First-principles data

* Pb2NiWO6 [Fm-3m]: r²SCAN largest on-site spin moment 1.700 μB
* VMoO5 [P4/n], sheet, 2 layers: r2SCAN+D3(BJ) average nearest-neighbor distance 1.710 Å, out-of-plane distance between the outermost atoms 10.48 Å, mean layer spacing 4.346 Å
* HfSnSe₂Te₂ [Pm], two-dimensional structure, 2-layer: DFT-LDA (remark: doubtful) electron work function 5.37 eV
* HfMoN2 [P-6m2]: GGA-PBEsol length of lattice vector a 2.975 Å, c-axis lattice parameter 5.503 Å, ρ 11.91 g/cc, average nearest-neighbor distance 2.179 Å, minimum interatomic distance 2.156 Å
* Mo [Im-3m]: GGA-PBE N(E) within ~0.4 eV of EF 0.660 states/eV per atom
* SiGeC₂(100) [P-4m2], slab thickness 4.7 Å, H-passivated: SCAN electron affinity χ 2.01 eV
* K₆SO₅ [P31m]: GGA-PBE electron band mass 0.73 m₀
* Ga2Al3P4As [R3m]: GGA-PBEsol calculated direct gap Eg,dir 1.443 eV
* Cs₂Pb₂Br₃Cl₃ [Fmmm]: MACE-MPA-0+D3(BJ) (machine-learned potential) E_form -1.64 eV/atom
* CdIn₂Se₄ [P-42m], neutral Oᵢ, vs. pure elements, 28 atoms/cell: RPBE (remark: doubtful: it includes the strain energy of another functional's geometry) E_form 0.11 eV
* YSc₃AlN₅ [Cm], neutral Nᵢ, 50 atoms/cell: r²SCAN maximum displacement of a host atom from its unrelaxed position 0.668 Å
* WS₂ [P6₃/mmc]: PBE+D3(BJ) electron band mass 0.50 m₀
* KNaMn₂Fe₂As₄ [Cmm2]: GGA-PBEsol volume 18.3 Å³ per atom
* PdNiGeSi [Pmm2], (110) surface, 7.0 Å film: SevenNet-0 (machine-learned potential) E_surf 0.53 J/m²
* CoB(001) [Pnma], 7.8 Å thick: GGA-PBEsol total DOS at the Fermi energy 0.651 states/eV per atom
* CaFe₂PAs(100) [I4mm], 7.7 Å thick: GGA-PBE (remark: doubtful: it includes the strain energy of another functional's geometry) E_surf 1.75 J/m²